First-principles data

Formula & Case & Theory & Force pulling the C atom back toward the surface at 2.92 fs [eV/Å] & Force pulling the C atom back toward the surface at 6.14 fs [eV/Å] & Force pulling the C atom back toward the surface at 9.32 fs [eV/Å] & Force pulling the C atom back toward the surface at 14.07 fs [eV/Å] & Force pulling the C atom back toward the surface at 20.46 fs [eV/Å] & Force pulling the C atom back toward the surface at 27.24 fs [eV/Å] \\
\hline
free-standing single-layer graphene & recoil ejection of C from the surface, 21.82 eV of kinetic energy imparted along the outward normal to the outermost C, bound to the surface by 3 C–C bonds, 3.91 nm² supercell at 0 K, one MD run & r2SCAN molecular dynamics & 7.88 & 10.56 & 9.16 & 6.81 & 2.97 & 1.55 \\